crystal, space group, functional, remark, ΔHf [eV per atom]
LaAu4In2, I4/mmm, r2SCAN+SOC, -, -0.6
intermetallic TiNi₂Al₃, #123, PET-OMat-S (machine-learned potential), -, -0.6
KPbIrH₆ (potassium lead iridium hydride), #216, DFT (PBEsol), -, -0.2
Al₃GaN₃P, #38, DFT (LDA), -, -1.0
C15 Rh₂La, #227, DFT (PBEsol), -, -0.7
La2AlSi, Amm2, WC, doubtful: it includes the strain energy of another functional's geometry, -0.6
Au₂RbCsTe₂Se₄, #5, PET-OMat-S (machine-learned potential), -, -0.5
Cs2AgCl, R3m, DFT (PBEsol), -, -0.9
As₃O₄I, #123, MACE-MPA-0 (machine-learned potential), -, -0.8
BiSrBaAsO₆, #146, hybrid DFT (HSE06), -, -1.9
Fr₂Tl₃InCl₆ (francium thallium indium chloride), #38, PET-MAD-S 1.6 (machine-learned potential), -, -1.5
CsKMgSe₂ (cesium potassium magnesium selenide), #119, DFT (r2SCAN), -, -1.1
CsK₂Cu₃As₂ (cesium potassium copper arsenide), #166, PET-OMat-S (machine-learned potential), -, -0.3
intermetallic LaAg₂Ga₂, #139, rev-vdW-DF2, -, -0.4
SnReS3Se, P3m1, vdW-DF-cx, doubtful: it includes the strain energy of another functional's geometry, -0.2
intermetallic BaCu₂Ni, #160, hybrid DFT (HSE06), -, 0.0